First-principles data

## reaction Ir(cod)(Cp)* → Ir(Cp)* + cod* on Ir(111) precovered with 5.6 NH per nm², 1.61 nm² cell, cod: 1,5-cyclooctadiene
rev-vdW-DF2 results
remark: the layer has a lower arrangement that the search missed; the search may have missed a lower arrangement of the layer; DFT didn't follow the whole path
Ir–C distance in the transition state, breaking bond: 2.09 Å
ν‡ (magnitude of the imaginary frequency, fixed slab): 102 cm-1
net adsorbate charge at the transition state from Bader analysis: -0.03 e
zero-point vibrational energy correction to the forward reaction barrier: -0.07 eV